Calculations on Al2 B2 Ga1 N5 (Imm2, no. 44) with r²SCAN+SOC yield an E_form of -1.05 eV atom⁻¹.
Calculations on Hf2MnIr (P4/mmm) with r2SCAN yield an E_form of -0.60 eV atom⁻¹.
With GAM, we obtain for Ag2 Ca1 Ga2 (P4/nmm, no. 129) (remark: doubtful: it includes the strain energy of another functional's geometry) an E_form of 0.04 eV atom⁻¹.
With LDA, we obtain for Au2 In4 Mg3 (C2/m, no. 12) (remark: doubtful: it includes the strain energy of another functional's geometry) an E_form of -0.28 eV atom⁻¹.
Calculations on double perovskite Ca2ScOsO6 with r2SCAN (remark: not the ground state) yield an E_form of -2.78 eV atom⁻¹.
With r2SCAN, we obtain for Ba2 Ga2 Sr1 Zn2 (R-3m, no. 166) an E_form of -0.37 eV atom⁻¹.
Calculations on AgCuNiSn (P21/m) with PBEsol yield an E_form of -0.03 eV atom⁻¹.
With r2SCAN, we obtain for Ir3 Mo2 Pt3 (Pm, no. 6) an E_form of -0.23 eV atom⁻¹.
Calculations on Sb2 Sr1 Ti1 (R-3m, no. 166) with WC (remark: doubtful: it includes the strain energy of another functional's geometry) yield an E_form of -0.71 eV atom⁻¹.
With SOGGA, we obtain for Co2 Mo1 Rh3 Ru1 Ta1 (Pm, no. 6) an E_form of -0.27 eV atom⁻¹.
Calculations on Zr3AlN (Cmcm) with MACE-MPA-0 (machine-learned potential) yield an E_form of -0.99 eV atom⁻¹.
Calculations on Au3 Cu1 Pd2 Sn6 (C2/m, no. 12) with PBEsol yield an E_form of -0.31 eV atom⁻¹.